TaW2Mo (F-43m) was studied in DFT (LDA), where its elastic constant C44 equals 116.1 GPa, its Poisson's ratio (Voigt–Reuss–Hill average) equals 0.306, its longitudinal acoustic velocity (polycrystalline average) equals 5.255 km s⁻¹, its vt (polycrystal) equals 2.779 km s⁻¹ and its Debye temperature ΘD from the average sound velocity equals 369.9 K.
Ta2Zr4C3 (P3m1) was studied in SevenNet-0 (machine-learned potential), where its elastic constant C44 equals 37.40 GPa, its Poisson's ratio (Voigt–Reuss–Hill average) equals 0.353, its longitudinal acoustic velocity (polycrystalline average) equals 5.187 km s⁻¹, its vt (polycrystal) equals 2.475 km s⁻¹ and its Debye temperature ΘD from the average sound velocity equals 328.3 K.
Within SevenNet-0 (machine-learned potential), CsLiHfF6 (P312) is found to have an elastic constant C44 of 9.34 GPa, a Poisson's ratio (Voigt–Reuss–Hill average) of 0.308, a longitudinal acoustic velocity (polycrystalline average) of 2.839 km s⁻¹, a vt (polycrystal) of 1.496 km s⁻¹ and a Debye temperature ΘD from the average sound velocity of 185.5 K.
RbCdSbCl6 (P312) was studied in DFT-PBEsol, where its elastic constant C44 equals 5.96 GPa, its Poisson's ratio (Voigt–Reuss–Hill average) equals 0.341, its longitudinal acoustic velocity (polycrystalline average) equals 2.621 km s⁻¹, its vt (polycrystal) equals 1.289 km s⁻¹ and its Debye temperature ΘD from the average sound velocity equals 135.1 K.
IrAlCu6 (P4/mmm) was studied in PET-MAD-S 1.6 (machine-learned potential), where its elastic constant C44 equals 106.0 GPa, its Poisson's ratio (Voigt–Reuss–Hill average) equals 0.340, its longitudinal acoustic velocity (polycrystalline average) equals 4.737 km s⁻¹, its vt (polycrystal) equals 2.330 km s⁻¹ and its Debye temperature ΘD from the average sound velocity equals 338.6 K.
ScYS3 (R3c) was studied in PET-OMat-S (machine-learned potential), where its elastic constant C44 equals 35.33 GPa, its Poisson's ratio (Voigt–Reuss–Hill average) equals 0.326, its longitudinal acoustic velocity (polycrystalline average) equals 5.821 km s⁻¹, its vt (polycrystal) equals 2.960 km s⁻¹ and its Debye temperature ΘD from the average sound velocity equals 346.2 K.
TiTaWPt (F-43m) was studied in DFT-HSE06, where its elastic constant C44 equals 106.0 GPa, its Poisson's ratio (Voigt–Reuss–Hill average) equals 0.316, its longitudinal acoustic velocity (polycrystalline average) equals 4.879 km s⁻¹, its vt (polycrystal) equals 2.529 km s⁻¹ and its Debye temperature ΘD from the average sound velocity equals 334.2 K.
Within DFT-PBEsol, Sn4STe3 (R-3m) is found to have an elastic constant C44 of 50.21 GPa, a Poisson's ratio (Voigt–Reuss–Hill average) of 0.250, a longitudinal acoustic velocity (polycrystalline average) of 3.763 km s⁻¹, a vt (polycrystal) of 2.172 km s⁻¹ and a Debye temperature ΘD from the average sound velocity of 233.7 K.
MoRh2Al (P4/mmm) was studied in DFT-PBEsol, where its elastic constant C44 equals 174.0 GPa, its polarization-averaged intraband plasma energy equals 5.204 eV, its intraband plasma energy for polarisation parallel to the basal plane equals 5.332 eV, its Drude ħω_p (c-axis component) equals 4.940 eV, its mean ρ0 × λ over crystal directions equals 13.28 10⁻¹⁶ Ω m² and its ab-plane ρ × λ equals 12.57 10⁻¹⁶ Ω m².
Within DFT-PBEsol, Cs2CdSnCl6 (Fm-3m) is found to have an elastic constant C44 of 8.38 GPa, a Poisson's ratio (Voigt–Reuss–Hill average) of 0.324, a longitudinal acoustic velocity (polycrystalline average) of 3.518 km s⁻¹, a vt (polycrystal) of 1.794 km s⁻¹ and a Debye temperature ΘD from the average sound velocity of 190.9 K.
Within HSE12s, Sr2CaInO (P4/mmm) is found to have an elastic constant C44 of 46.55 GPa, a Poisson's ratio (Voigt–Reuss–Hill average) of 0.200, a longitudinal acoustic velocity (polycrystalline average) of 4.516 km s⁻¹, a vt (polycrystal) of 2.765 km s⁻¹ and a Debye temperature ΘD from the average sound velocity of 304.3 K.
Within MACE-MPA-0 (machine-learned potential), Ga4BAs5 (R3m) is found to have an elastic constant C44 of 31.69 GPa, a Poisson's ratio (Voigt–Reuss–Hill average) of 0.285, an empirically estimated Vickers hardness of 5.389 GPa, a longitudinal acoustic velocity (polycrystalline average) of 4.840 km s⁻¹, a vt (polycrystal) of 2.655 km s⁻¹ and a Debye temperature ΘD from the average sound velocity of 315.5 K.
Li2MgCdN2 (R3m) was studied in PET-OMat-S (machine-learned potential), where its elastic constant C44 equals 76.73 GPa, its Poisson's ratio (Voigt–Reuss–Hill average) equals 0.262, its longitudinal acoustic velocity (polycrystalline average) equals 6.224 km s⁻¹, its vt (polycrystal) equals 3.534 km s⁻¹ and its Debye temperature ΘD from the average sound velocity equals 515.2 K.
Sc2H2ClBr3 (P3m1) was studied in PET-MAD-S 1.6+D3(BJ) (machine-learned potential), where its elastic constant C44 equals 8.63 GPa and its Poisson's ratio (Voigt–Reuss–Hill average) equals 0.240.
Within MACE-MPA-0 (machine-learned potential), Pd4Ni (I4/mmm) is found to have an elastic constant C44 of 87.61 GPa, a Poisson's ratio (Voigt–Reuss–Hill average) of 0.338, a longitudinal acoustic velocity (polycrystalline average) of 4.580 km s⁻¹, a vt (polycrystal) of 2.268 km s⁻¹ and a Debye temperature ΘD from the average sound velocity of 310.1 K.
Within PET-OMAD-S (machine-learned potential), Ca2Zn2SiAs (P-6m2) is found to have an elastic constant C44 of 32.23 GPa, a Poisson's ratio (Voigt–Reuss–Hill average) of 0.234, a longitudinal acoustic velocity (polycrystalline average) of 4.925 km s⁻¹, a vt (polycrystal) of 2.903 km s⁻¹ and a Debye temperature ΘD from the average sound velocity of 348.1 K.
HfAuCoZn (F-43m) was studied in DFT-HSE06 (remark: not the ground state), where its elastic constant C44 equals 89.56 GPa, its maximum local spin moment equals 1.941 Bohr magnetons, its Poisson's ratio (Voigt–Reuss–Hill average) equals 0.333, its longitudinal acoustic velocity (polycrystalline average) equals 4.072 km s⁻¹, its vt (polycrystal) equals 2.039 km s⁻¹ and its Debye temperature ΘD from the average sound velocity equals 269.2 K.
SnGeS3 (R-3) was studied in DFT (LDA), where its elastic constant C44 equals 31.13 GPa and its Poisson's ratio (Voigt–Reuss–Hill average) equals 0.318.
Within MACE-MPA-0 (machine-learned potential), Ga3BP4 (P-4m2) is found to have an elastic constant C44 of 57.71 GPa, a Poisson's ratio (Voigt–Reuss–Hill average) of 0.287, an empirically estimated Vickers hardness of 6.585 GPa, a longitudinal acoustic velocity (polycrystalline average) of 6.116 km s⁻¹, a vt (polycrystal) of 3.344 km s⁻¹ and a Debye temperature ΘD from the average sound velocity of 421.3 K.
Within EAM (force field), AgCu3Pt2 (P3m1) is found to have an elastic constant C44 of 38.35 GPa, a Poisson's ratio (Voigt–Reuss–Hill average) of 0.358, a longitudinal acoustic velocity (polycrystalline average) of 3.808 km s⁻¹, a vt (polycrystal) of 1.792 km s⁻¹ and a Debye temperature ΘD from the average sound velocity of 252.4 K.
Within SevenNet-0 (machine-learned potential), Cu5Ge (R32) is found to have an elastic constant C44 of 24.47 GPa, a Poisson's ratio (Voigt–Reuss–Hill average) of 0.406, a longitudinal acoustic velocity (polycrystalline average) of 4.287 km s⁻¹, a vt (polycrystal) of 1.709 km s⁻¹ and a Debye temperature ΘD from the average sound velocity of 248.9 K.
InGaSTe (P-3m1) was studied in PET-MAD-S 1.6+D3(BJ) (machine-learned potential), where its elastic constant C44 equals 11.71 GPa and its Poisson's ratio (Voigt–Reuss–Hill average) equals 0.256.
Al7P3As3Sb (R3m) was studied in PET-MAD-S 1.6 (machine-learned potential), where its elastic constant C44 equals 35.95 GPa, its Poisson's ratio (Voigt–Reuss–Hill average) equals 0.260, its empirically estimated Vickers hardness equals 5.971 GPa, its longitudinal acoustic velocity (polycrystalline average) equals 6.097 km s⁻¹, its vt (polycrystal) equals 3.471 km s⁻¹ and its Debye temperature ΘD from the average sound velocity equals 405.6 K.
AlB2 (P6/mmm) was studied in PET-OMAD-S (machine-learned potential), where its elastic constant C44 equals 26.82 GPa, its ω_max(Γ) of the simulation cell equals 937.7 cm⁻¹, its Poisson's ratio (Voigt–Reuss–Hill average) equals 0.262, its longitudinal acoustic velocity (polycrystalline average) equals 10.11 km s⁻¹, its vt (polycrystal) equals 5.740 km s⁻¹ and its Debye temperature ΘD from the average sound velocity equals 932.6 K.
BeZn5Se6 (P3m1) was studied in PET-MAD-S 1.6 (machine-learned potential), where its elastic constant C44 equals 26.66 GPa, its Poisson's ratio (Voigt–Reuss–Hill average) equals 0.285, its longitudinal acoustic velocity (polycrystalline average) equals 4.504 km s⁻¹, its vt (polycrystal) equals 2.471 km s⁻¹ and its Debye temperature ΘD from the average sound velocity equals 293.4 K.
Zr2CO (R-3m) was studied in SevenNet-0 (machine-learned potential), where its elastic constant C44 equals 82.58 GPa, its Poisson's ratio (Voigt–Reuss–Hill average) equals 0.319, its longitudinal acoustic velocity (polycrystalline average) equals 6.668 km s⁻¹, its vt (polycrystal) equals 3.442 km s⁻¹ and its Debye temperature ΘD from the average sound velocity equals 491.1 K.
Within MACE-MPA-0 (machine-learned potential), Pd3InSnBi (R3) is found to have an elastic constant C44 of 26.70 GPa, a Poisson's ratio (Voigt–Reuss–Hill average) of 0.440, a longitudinal acoustic velocity (polycrystalline average) of 2.821 km s⁻¹, a vt (polycrystal) of 0.923 km s⁻¹ and a Debye temperature ΘD from the average sound velocity of 113.3 K.
Ti2ZrMoN4 (P-6m2) was studied in PET-OMAD-S (machine-learned potential), where its elastic constant C44 equals 126.4 GPa, its Poisson's ratio (Voigt–Reuss–Hill average) equals 0.272, its longitudinal acoustic velocity (polycrystalline average) equals 8.164 km s⁻¹, its vt (polycrystal) equals 4.566 km s⁻¹ and its Debye temperature ΘD from the average sound velocity equals 697.8 K.
Ti4Pt4PbSi3 (I-42m) was studied in PET-OMAD-S (machine-learned potential), where its elastic constant C44 equals 83.41 GPa, its Poisson's ratio (Voigt–Reuss–Hill average) equals 0.315, its longitudinal acoustic velocity (polycrystalline average) equals 5.043 km s⁻¹, its vt (polycrystal) equals 2.623 km s⁻¹ and its Debye temperature ΘD from the average sound velocity equals 336.6 K.
Within PET-OMat-S (machine-learned potential), Sc3RhGa2 (P4/mmm) (remark: doubtful: it relaxed to a cell whose proportions differ from the given one's by over 8%) is found to have an elastic constant C44 of 65.60 GPa, a Poisson's ratio (Voigt–Reuss–Hill average) of 0.329, a longitudinal acoustic velocity (polycrystalline average) of 4.914 km s⁻¹, a vt (polycrystal) of 2.483 km s⁻¹ and a Debye temperature ΘD from the average sound velocity of 314.2 K.
Mg2NiAu3 (R-3m) was studied in PET-OMat-S (machine-learned potential), where its elastic constant C44 equals 34.88 GPa, its Poisson's ratio (Voigt–Reuss–Hill average) equals 0.346, its longitudinal acoustic velocity (polycrystalline average) equals 3.785 km s⁻¹, its vt (polycrystal) equals 1.836 km s⁻¹ and its Debye temperature ΘD from the average sound velocity equals 235.2 K.
Within PET-OMAD-S (machine-learned potential), MgCdHgTe3 (P-4m2) is found to have an elastic constant C44 of 14.99 GPa, a Poisson's ratio (Voigt–Reuss–Hill average) of 0.375, a longitudinal acoustic velocity (polycrystalline average) of 2.962 km s⁻¹, a vt (polycrystal) of 1.324 km s⁻¹ and a Debye temperature ΘD from the average sound velocity of 137.2 K.